Simulation summary

DFT-PBEsol predicts that layered h-Al0.67Sc0.33N (constrained flat) doped with 8.33 cat.% Zn and with O on 8.33% of the anion sites (stress-free, Al28Sc16Zn4N44O4 SQS supercell, one configuration) (remark: not checked against measurements) has a ΔE vs. wurtzite (B4) of 57.1 meV per formula unit.
r2SCAN+rVV10 predicts that the ligand transfer F* + Al(CH3)3 → CH3* + AlF(CH3)2, which hands CH3 to a top Mg atom (originally bonded to 5 F; already with 1 CH3 in place of as many F) on MgF2(110) facet (surface unit cell of 1.58 nm²) (remark: the product has a lower form) has a zero-point vibrational energy correction to the overall reaction energy, separated reactants to separated products of -0.03 eV.
RPBE ΔSCF on r2SCAN+rVV10 geometries predicts that a C atom (in C3H9Si; bonded to 3 H and Si; one of 2 alike) of reacted SiMe3F (split into C3H9Si (on Si and Ti) and F (on Ti)) on clean C54 TiSi2(001) surface (adsorbed at a surface density of 0.64 × 10¹⁴ per cm²) (remark: not checked against measurements; the thin slab distorts; the surface is metastable, as it has a lower form; other products may be lower) has a core-level C 1s binding-energy shift (relative to C bonded to 3 H and Si in gaseous SiMe3F, after adding the adsorbate-free surface's work function) of -1.99 eV.
DD-RSH-CAM predicts that Hf-site Co (Co_Hf) in tetragonal hafnium(IV) oxide has a shortest Co–O separation, defect charge +7 of 1.83 angstrom, a Δr(Co) from the lattice site, q = +7 of 0.56 angstrom, a shortest Co–O separation, defect charge +4 of 1.89 angstrom, a Δr(Co) from the lattice site, q = +4 of 0.44 angstrom, a shortest Co–O separation, defect charge -1 of 1.89 angstrom and a Δr(Co) from the lattice site, q = -1 of 0.05 angstrom.
rev-vdW-DF2 predicts that the band of the Ga-O stretch of OH bonded to Ga (the lower in wavenumber of 2 such; one mode per cell) at the reacting site after the step O-H* + O-AlMe2* → (O)2AlMe* + CH4 (earlier: AlMe3 monomer binds at O-H and loses Me as CH4) on amorphous InGaZnO4 with a surface OH density of 6.9 nm⁻² (1.2 nm² supercell) (remark: one small patch, and a learned potential made the glass; the product may have lower forms) has an average bond length for the stretching mode of 1.838 angstrom.
PBEsol at r2SCAN's lattice gives B on C's site next to B on Si's site in 3C-SiC in F-43m (3C polytype, charge -1, C3v symmetry) a ⟨d(B–C)⟩ over 3 C neighbours of the defect B closest to C of 1.694 angstrom and a ⟨d(B–Si)⟩ over 3 Si neighbours of the defect B closest to Si of 1.939 angstrom.
r2SCAN + harmonic transition-state theory predicts that B diffusing interstitially in VSi2 (vanadium disilicide) in P6222 (direction of minimum diffusivity, lying in the (001) plane) (remark: not checked against measurements; most of the impurity would be trapped at vacancies, so a measured diffusivity would be lower; reaching this path from the most stable site may cost more) has a log10 of the diffusion coefficient in m²/s at 100 °C of -38.7, a log10 of the diffusion coefficient in m²/s at 400 °C of -24.1, a log10 of the diffusion coefficient in m²/s at 800 °C of -17.3, an Arrhenius activation energy Ea of diffusion at 400 °C of 2.43 eV and a common logarithm of the diffusion frequency factor D₀ in m²/s at 400 °C of -5.9.
HSE06-D3(BJ)//r2SCAN+rVV10 gives the etch step *OH + *OH → *O + H2O(g) (H2O forming from OH and a neighbouring OH; once the site has reacted with 2 HF) on clean amorphous Al2O3 surface (at a site with one O that starts bonded to H at 0.97, Al at 1.86 and Al at 1.87 Å, whose 0.97 Å bond breaks, 1.11 nm² cell) (remark: not checked against measurements; one patch of a glass that a learned potential made; the initial surface may have a lower form) an E_act of 1.45 eV and a transition-state energy relative to the adsorbed products of 0.23 eV.
r2SCAN with semicore states predicts that an O atom (bonded to 2 In and 2 Zn at 1.91 to 2.34 Å) in amorphous indium zinc oxide with an atomic In:Zn ratio of 5:1 (defect-free quenched configuration #5) (remark: such values missed their lab check; a learned potential made the glass) has a ¹⁷O quadrupole coupling constant (C_Q) of 1.13 MHz.
DD-PBE0 predicts that interstitial H in amorphous In-Ge-O with an In/Ge atomic ratio of 5/1 (site average, EF at the conduction-band edge, referenced to ½H2) (remark: a learned potential made the glass; not checked against measurements) has an energy required to form the defect in charge state +1 of -0.83 eV and a defect formation energy ΔEf(q = -1) with q = -1 limited to hydride geometries of 1.11 eV.
r2SCAN on HSE06 geometries predicts that Ge on La's site next to N on O's site in hexagonal La2O3 in P-3m1 (charge +1, spin 1/2, on the O site with 4 La at a mean 2.39 Å, about C1 symmetry, nucleus: La with 7 O at 2.40 to 2.75 Å, 4.98 Å from the atom with the most spin) (remark: this charge is never the stable one) has a site spin magnetisation (Voronoi-cell integration) of 0.006 electrons.
LAK on r2SCAN geometries predicts that anatase TiO2 (I41/amd) with H on 3.12% of the O sites (1.8×10²¹ cm⁻³) (periodic array of neutral dopants, at the undoped r2SCAN lattice, no spin-orbit coupling) (remark: not checked against measurements) has an EF relative to the CB edge (undoped host, rigid bands, equal number of added electrons) of 0.437 eV and a g(EF) of the undoped host in the rigid-band model at equal electron concentration of 8.8e+21 per eV per cm³.
r2SCAN+rVV10//rev-vdW-DF2 gives the reaction ZrBr4* + Al* → ZrBr3* + AlBr* on Al-terminated D023-ZrAl3(110) (remark: this method puts whole depositions too far uphill) a surface reaction energy ΔE, each adsorbate in its own cell of 0.74 eV.
r2SCAN+rVV10//rev-vdW-DF2 gives HCOOH* + O* → HCOO* + OH* on Ru(0001) (9.8 O/nm² precoverage) (1.02 nm² surface supercell) (remark: the same calculation in rev-vdW-DF2 missed its lab check on clean surfaces' barriers; the saddle is mainly another motion than the bond's breaking) an activation energy of the reverse reaction from the separately adsorbed products of 0.84 eV and a transition-state destabilisation relative to the clean surface, both energies referenced to the gas (positive = less stable) of 0.55 eV.
DFT-HSE06 gives a Si vacancy near the interface of a HfO2/SiO2 stack on Si(110) (in Si, 6.5 Å from interface 1 (upper Si(110) face in contact with SiO2), site coordinated by 4 Si) (remark: one site in one model; a nearby site is lower; a lower state of another sort isn't counted; a broken-symmetry spin state; this method missed its lab check) an energy level above the valence band of silicon for a vertical change of charge state from +1 to 0 of 0.30 eV, an E_rel (q: +1 → 0, after the vertical transition) of 0.14 eV, an energy level above the valence band of silicon for a vertical change of charge state from 0 to +1 of 0.04 eV, an E_rel (q: 0 → +1, after the vertical transition) of 0.12 eV and a mass-weighted displacement ΔQ between charge states +1 and 0 of 1.7 amu^½ Å.
r2SCAN ΔSCF on HSE06 geometries gives a Si atom (bonded to 3 O at 1.61 to 1.81 Å and 1 Si at 2.59 Å; 2.2 Å from the defect's centre; 2.0 Å into the amorphous SiO2 from the interface at the Si face (0001) of 4H-SiC) at an O vacancy with added 2 H (charge +2; 1.2 Å into the amorphous SiO2 from the interface at the Si face (0001) of 4H-SiC) in a stack of SiO2 on the polar faces of 4H-SiC (remark: atoms' shifts narrowly missed their lab check; one small model of the interface; the passivant doesn't stay bonded at the defect; the frozen core made Si's shifts 12% too large in test molecules; includes this model's interface dipole) a shift in the silicon 2p core-electron binding energy from its mean inside the pristine 4H-SiC of 3.08 eV.
r2SCAN molecular dynamics gives the recoil ejection of H from the surface of GaN(0001), with H on three in four of the top Ga atoms (one trajectory with 3.63 eV imparted along the outward normal to the topmost atom, H, held to the surface by 1 H-Ga bond, 1.05 nm² surface cell at 0 K) a magnetization integrated over the atomic spheres of the H at 2.15 fs of 0.00 μB, a magnetization integrated over the atomic spheres of the H at 4.93 fs of 0.00 μB, a magnetization integrated over the atomic spheres of the H at 9.04 fs of 0.31 μB and a magnetization integrated over the atomic spheres of the H at 13.83 fs of 0.34 μB.
DFT-r2SCAN predicts that substitutional Sn (Sn_Hf) in Hf (hafnium metal) in P63/mmc has a magnetic moment on the Sn atom of 0 μB, an Ω_rel of -2.1 Å^3 and a minimum Sn-Hf distance of 3.12 angstrom.
HSE06 ΔSCF on r2SCAN geometries gives an O atom (neighbours Ga at 1.84 Å (which has 4 O), Ga at 1.92 Å (4 O), Ga at 1.93 Å (4 O); 2.0 Å from the defect) at an O vacancy holding one H (charge +1; as H on metal; the missing O was bonded to 3 Ga; nearest metals Ga at 1.9 Å, Ga at 2.0 Å, Ga at 2.3 Å, Ga at 3.4 Å and Ga at 3.4 Å) in amorphous gallium zinc oxide with an atomic Ga:Zn ratio of 5:1 (remark: not checked against measurements; a learned potential made the glass; without the cell's charged background, about 0.2 eV higher per unit of positive charge) an oxygen 1s core-level binding energy minus its mean value in the film without defects of 0.59 eV.
harmonic transition-state theory on r2SCAN+rVV10//rev-vdW-DF2 gives the reaction Rh(CH2CHCHCH2)(Cp)* → Rh(CH2CHCHCH2)* + (Cp)* on Rh(111) precovered with 5.7 NH per nm² (1.57 nm² surface supercell) (remark: the same calculation in rev-vdW-DF2 missed its lab check on clean surfaces' barriers; the slab's lower magnetic state isn't used; may be too fast, as any rise to the separated fragments isn't counted) a decadic logarithm of the reactive sticking coefficient at 300 °C in the absence of blocking by the layer of 0.0.
r2SCAN+rVV10 predicts that the reaction O-H* + O-GeMe3* → (O)2GeMe2* + CH4 (later ligand exchange; following O-H* + GeMe4 → O-GeMe3* + CH4; the grafted Ge is bonded to one O of the surface) on amorphous SiO2 with 4.1 OH per nm² (1.45 nm² cell) (remark: one patch of a glass that a learned potential made) has a saddle-point distance R(H···C) of the bond formed in the reaction of 1.17 angstrom, a saddle-point distance R(Ge···O) of the bond formed in the reaction of 2.77 angstrom, a TS bond length of the scissile O-H bond of 1.66 angstrom and a TS bond length of the scissile Ge-C bond of 2.40 angstrom.
rev-vdW-DF2 predicts that the band of the antisymmetric N-H stretch of NH2 bonded to Si (2 modes per cell) at the reacting site after the step N-H* + HfCl4 → N-HfCl3* + HCl on (10-10) surface of β-Si3N4 bearing 4.5 NH2 and 4.5 NH per square nanometer (1.3 nm² supercell) (remark: not checked against measurements; the product may have lower forms) has an IR intensity per cell from the dynamic dipole normal to the surface of 0.0 km/mol.
r2SCAN with semicore states predicts that an O atom (bonded to 2 Ga and 1 Zn at 1.83 to 1.95 Å) (the 4th highest in coupling of 4 such) in amorphous gallium zinc oxide with an atomic Ga:Zn ratio of 2:1 (defect-free quenched configuration #6) (remark: such values missed their lab check; a learned potential made the glass) has a ¹⁷O quadrupole coupling constant (C_Q) of 4.63 MHz.
DD-PBE0 on HSE06 geometries predicts that Ga on In's site next to N on O's site in bixbyite In2O3 in Ia-3 (charge +2, spin 1/2, on the In site with 6 O at a mean 2.19 Å, about C1 symmetry, nucleus: Ga with 4 O at 1.91 to 2.05 Å and 1 N at 1.92 Å, part of the defect, 1.92 Å from the atom with the most spin) has a CQ(⁶⁹Ga) of 17.1 MHz and a site spin magnetisation (Voronoi-cell integration) of -0.001 electrons.